Simulation summary

Sc3Pt2Sn3 [P-62m] | r2SCAN | volume-normalized absorption cross section of a small nanosphere in water (400–700 nm) 15 μm²/μm³ | volume-normalized absorption cross section of a small nanosphere in water (700–1350 nm) 4.5 μm²/μm³
Hf4SiC2P [P-6m2] | r2SCAN | elastic tensor component C11 320 GPa | elastic tensor component C12 84.5 GPa | elastic tensor component C13 115 GPa | elastic tensor component C33 346 GPa | elastic tensor component C44 146 GPa
RbGdW2O8 [C2/c] | r2SCAN | electron effective mass at 18° from the a axis 2.4 mₑ | me* (18° from c*) 3.4 mₑ | electron effective mass along b 28 mₑ
HoMg [Pm-3m] | r2SCAN | compression modulus 45 GPa
LaGeS3 [P2_1/c] | r²SCAN shifted to the HSE06 gap | zero-frequency electronic refractive index 2.49 | electronic dielectric constant 6.21 | index of refraction at 589 nm 2.64 | long-wavelength birefringence 0.011 | birefringence at a wavelength of 589 nm 0.027 | Vd 13
AgIn(BF4)2 [P-3] | r2SCAN | elastic tensor component C15 2.4 GPa
SrLaRh5As2 [P4/mmm] | r2SCAN | imaginary dielectric function ε2 (interband only) at 0.5 eV 39 | imaginary dielectric function ε2 (interband only) at 0.75 eV 31 | imaginary dielectric function ε2 (interband only) at 1 eV 49 | imaginary dielectric function ε2 (interband only) at 1.25 eV 39 | imaginary dielectric function ε2 (interband only) at 1.5 eV 29 | imaginary dielectric function ε2 (interband only) at 2 eV 18
Ag5SnSe6 [C2/m] | r2SCAN | ΔHf -0.2 eV per atom
CsNaTlBr3 [P2_1/m] | r²SCAN+rVV10 | ΔHf -1.5 eV per atom
C18H32CuN2O8P2 [P-1] | r²SCAN+rVV10 | nearest-neighbour H–O distance 0.97 angstrom | nearest-neighbour H–C distance 1.08 angstrom | nearest-neighbour N–C distance 1.34 angstrom | C–C nearest-neighbor distance 1.38 angstrom | nearest-neighbour P–O distance 1.52 angstrom | nearest-neighbour Cu–O distance 1.97 angstrom
In2Te3 [I4_1md] | r²SCAN+rVV10 | elastic tensor component C11 38.0 GPa | elastic tensor component C12 9.8 GPa | elastic tensor component C13 5.7 GPa | elastic tensor component C33 23.3 GPa | elastic tensor component C44 10.3 GPa | elastic tensor component C66 1.6 GPa
K2Ag2HfTe4 [C222] | r²SCAN+rVV10 | ΔHf -0.8 eV per atom